Computed values

- Bi2Se3, sheet: PBEsol+D3 formation energy from the elements -0.31 eV per atom
- monoclinic Ge3Si3N8 (C2), -3% uniaxial strain along [001]: PET-OMat-S (machine-learned potential) average volume per atom 10.6 Å^3/atom
- orthorhombic PdMoS4 (Imma): GGA-PBEsol length of lattice vector a 6.444 Å, unit-cell parameter b 7.213 Å, unit-cell edge length c 9.848 Å, mass density 4.797 g/cm³, mean nearest-neighbor separation 2.388 Å
- trigonal GeBi2Sb2Te7 (P-3m1), +2% biaxial strain in the (0001) plane: rev-vdW-DF2 length of lattice vector a 4.438 Å, unit-cell edge length c 23.39 Å, mass density 6.773 g/cm³, mean nearest-neighbor separation 3.081 Å, shortest bond length from Ge to its first coordination sphere 3.043 Å, maximum first-shell Ge–neighbour separation r_max 3.043 Å
- NaLiSO (P3m1): PBEsol+D3 average volume per atom 15.9 Å^3/atom
- CdBr2, sheet: GGA-PBEsol lowest q = 0 optical phonon frequency ν_opt (minus sign if imaginary) 75.47 cm-1
- InGa5PSb5 (Pmm2): WC calculated band gap E_g 0.00 eV
- hexagonal WReS2Se2 (P-6m2): DFT-LDA density of states N(E) averaged over approximately E_F ± 0.2 eV 0.499 states/eV per atom